Task: estimate the WC result for AgCu5 in P4/mmm (-0.75% uniaxial strain along [110]).
Answer: DOS within ~0.2 eV of EF 0.293 states/eV per atom

Q: What does HSE06 give for orthorhombic MoPtW₂ in Pmmm, #47?
A: The DOS within ~0.2 eV of EF is 0.555 states/eV per atom and the Fermi-surface average of vF is 5.967 10⁵ m/s.

Q: What does r2SCAN+SOC give for rhombohedral C₂Ge₃Pb₅ in R3m, #160 (at a pressure of 4 GPa)?
A: The DOS within ~0.2 eV of EF is 0.185 states/eV per atom.

Q: What does PBEsol+SOC give for cubic K₂O₆RuTi in Fm3̄m, #225?
A: The DOS within ~0.2 eV of EF is 0.438 states/eV per atom.

Q: What does PBEsol give for orthorhombic Ag₃La₂Pt₄Zn in C222, #21 (under biaxial strain of +2% in the (100) plane, other dimensions fixed)?
A: The DOS within ~0.2 eV of EF is 0.368 states/eV per atom, the E(ε) − E(0) is 13.04 meV per atom and the ⟨σ∥⟩ (tension positive) is 4.975 GPa.

Task: estimate the HSE06 result for orthorhombic MoPt₂ in Immm, #71 (under uniaxial strain of -1.5% in the [100] direction, other dimensions fixed).
Answer: DOS within ~0.2 eV of EF 0.471 states/eV per atom, Fermi-surface average of vF 6.699 10⁵ m/s, E(ε) − E(0) 5.774 meV per atom and uniaxial stress (+ tensile, − compressive) -8.660 GPa

Q: What does PBEsol give for orthorhombic MoNi₂ in Immm, #71 (in the MoPt₂ lattice)?
A: The DOS within ~0.2 eV of EF is 0.957 states/eV per atom and the Fermi-surface average of vF is 3.099 10⁵ m/s.

Q: What does GFN1-xTB (tight binding) give for 2H-niobium(IV) sulfide (+1.2% (0001) biaxial strain) (remark: doubtful: it relaxed to a cell whose proportions differ from the given one's by over 8%)?
A: The DOS within ~0.2 eV of EF is 1.468 states/eV per atom, the E(ε) − E(0) is 2.635 meV per atom and the ⟨σ∥⟩ (tension positive) is 1.664 GPa.

Task: estimate the r2SCAN-L result for MnP-type tungsten monophosphide (-1% (010) biaxial strain).
Answer: DOS within ~0.2 eV of EF 0.410 states/eV per atom, E(ε) − E(0) 4.455 meV per atom and ⟨σ∥⟩ (tension positive) -4.612 GPa

Task: estimate the optPBE-vdW result for monoclinic Cl₂F₂V in P2/c, #13 (at a pressure of 4.5 GPa).
Answer: DOS within ~0.2 eV of EF 0.690 states/eV per atom, spin polarisation of the electronic states near the Fermi level 100 % and largest on-site spin moment 1.031 μ_B

Task: estimate the PBEsol result for MoCuNi2 in Pmm2.
Answer: DOS within ~0.2 eV of EF 1.005 states/eV per atom, Fermi-surface average of vF 2.700 10⁵ m/s, Hill shear modulus 60.41 GPa, E_Hill 166.6 GPa, ħω_p (directional average) 4.795 eV and (ρλ)_avg over directions 7.857 10⁻¹⁶ Ω m²

Task: estimate the LAK result for trigonal Ta₂V₄W₃ in P3̄m1, #164.
Answer: DOS within ~0.2 eV of EF 1.055 states/eV per atom

Task: estimate the PBEsol result for MnP-type nickel monosilicide in Pnma, #62 (uniaxially strained by -2% along [100]).
Answer: DOS within ~0.2 eV of EF 0.237 states/eV per atom, E(ε) − E(0) 2.324 meV per atom and uniaxial stress (+ tensile, − compressive) -3.244 GPa

Task: estimate the r2SCAN+SOC result for trigonal AgAu₂InSb in P3m1, #156.
Answer: DOS within ~0.2 eV of EF 0.372 states/eV per atom

Task: estimate the WC result for TiIrRhIn in I-4m2.
Answer: DOS within ~0.2 eV of EF 0.306 states/eV per atom and Fermi-surface average of vF 6.087 10⁵ m/s

Q: What does PBEsol give for orthorhombic AuMo in Pmmn, #59 (in the TaAu lattice)?
A: The DOS within ~0.2 eV of EF is 0.817 states/eV per atom, the ħω_p (directional average) is 4.825 eV and the (ρλ)_avg over directions is 10.05 10⁻¹⁶ Ω m².